bare W(110), reaction HfCp2Cl2 → Hf(C5H5)2Cl* + Cl* (HfCp2Cl2 = dichlorobis(cyclopentadienyl)hafnium) at a full inhibitor layer of bis(dimethylamino)dimethylsilane (bound by SiMe2(NMe2)2 → SiC4H12N* + C2H6N*; 1.3 per nm²), 1.48 nm² cell / r2SCAN+rVV10 (remark: its electronic state is in doubt; the inhibitors move aside, over an unknown barrier) / Bader charge of the reacting W atom at the transition state: 0.05 e / Bader charge of the reacting Hf atom at the transition state: 1.99 e / Bader charge of the reacting Cl atom at the transition state: -0.72 e